BaAgP(10-12) [P6_3/mmc]/SrGa4O7(100) [C2/c]; r2SCAN+rVV10; separation work 1.75 J/m2; shortest film–substrate distance 1.86 Å; interface dipole Δ -1.36 eV
Pm-3m LaB6(111) on Fm-3m Cu(111); r2SCAN+rVV10; separation work 2.18 J/m2; shortest film–substrate distance 2.05 Å; ΔΦ (LaB6 relative to Cu) -1.01 eV
P63cm GdInO3(11-20) on I-42d CuGaS2(101); r2SCAN+rVV10; separation work 0.938 J/m2; shortest film–substrate distance 1.87 Å; interface dipole Δ -1.25 eV
Pm-3m YPd3(100) on Fm-3m VN(100); r2SCAN+rVV10; separation work 2.48 J/m2; shortest film–substrate distance 2.11 Å; ΔΦ (YPd3 relative to VN) 0.989 eV
R-3 CaSnF6(01-12) on Pca21 HfO2(210); r2SCAN+rVV10; separation work 1.05 J/m2; shortest film–substrate distance 2.11 Å; interface dipole Δ -0.00774 eV
Na(110) [Im-3m]/Hf2S(0001) [P6_3/mmc], fit 3; r2SCAN+rVV10; separation work 2.01 J/m2; shortest film–substrate distance 2.63 Å; ΔΦ (Na relative to Hf2S) -3.06 eV
MnTiO3(10-14) [R-3]/Ba2ZrS4(001) [I4/mmm]; r2SCAN+rVV10; separation work 0.802 J/m2; shortest film–substrate distance 2.48 Å; interface dipole Δ 1.18 eV
Fm-3m RbBr(110) on F-43m TaRuSb(110); r2SCAN+rVV10; separation work 0.576 J/m2; shortest film–substrate distance 2.67 Å; interface dipole Δ -1.98 eV
R3m InSe(0001) on Fm-3m GeTe(100), fit 2; r2SCAN+rVV10; separation work 0.278 J/m2; shortest film–substrate distance 3.51 Å; interface dipole Δ 0.0994 eV
Nb(100) [Im-3m]/Zr2Si(001) [I4/mcm]; r2SCAN+rVV10; separation work 4.74 J/m2; shortest film–substrate distance 2.64 Å; ΔΦ (Nb relative to Zr2Si) -1.20 eV
Al(110) [Fm-3m]/La2O3(110) [Ia-3]; r2SCAN+rVV10 (remark: this method failed a lab check: work of separation); separation work 1.55 J/m2
I41md NbP(101) on Fm-3m Ag(111); r2SCAN+rVV10; separation work 2.05 J/m2; shortest film–substrate distance 2.40 Å; ΔΦ (NbP relative to Ag) -0.162 eV